Compound  Space group  Case  Method  Remark  Result
C  Fd-3m  Ru on C's site, charge -1, spin 1/2, about C3v symmetry, nucleus: C with 4 C at 1.54 to 1.56 Å, 3.1 Å from the atom with the most spin, mean of 3 alike  PBEsol on HSE06 geometries  -  A_iso(¹³C) 9.77 MHz; ¹³C anisotropic hyperfine parameter b (A∥ = a + 2b) 0.45 MHz; net spin within the atom's Voronoi cell 0.004 electrons
4H-SiC  P63mc  vanadium (V, which isn't a vacancy) on Si's site next to a vacancy of Si, 4H polytype, charge -2, spin 1/2, on the hexagonal site of Si and the quasi-cubic site of Si, about C1 symmetry, nucleus: C with 4 Si at 1.87 to 1.91 Å, 2.93 Å from the atom with the most spin  r2SCAN on HSE06 geometries  the ground state is unsure; in a test radical the isotropic part was over 25% off the all-electron value  A_iso(¹³C) 14.5 MHz; ¹³C anisotropic hyperfine parameter b (A∥ = a + 2b) 3.24 MHz
BN  F-43m  C on B's site next to C on B's site, charge -1, spin 1/2, about C1 symmetry, nucleus: C with 1 C at 1.45 Å and 3 N at 1.47 to 1.49 Å, part of the defect, 1.45 Å from the atom with the most spin  r2SCAN on HSE06 geometries  this charge is never the stable one; in a test radical the isotropic part was over 25% off the all-electron value  A_iso(¹³C) -20.4 MHz; ¹³C anisotropic hyperfine parameter b (A∥ = a + 2b) -3.29 MHz
HfO2  Pca21  C on O's site next to C on O's site, charge -1, spin 1/2, on the O site with 4 Hf at a mean 2.18 Å and the O site with 4 Hf at a mean 2.18 Å, about C1 symmetry, nucleus: C with 1 C at 1.48 Å and 4 Hf at 2.18 to 2.52 Å, part of the defect and with the most spin  HSE06  the electron may be partly the host's own  A_iso(¹³C) 26.8 MHz; ¹³C anisotropic hyperfine parameter b (A∥ = a + 2b) 37.2 MHz; net spin within the atom's Voronoi cell 0.406 electrons; N_s↑ − N_s↓ in the atom's PAW sphere 0.011 electrons; p-orbital spin population in the atom's PAW sphere 0.198 electrons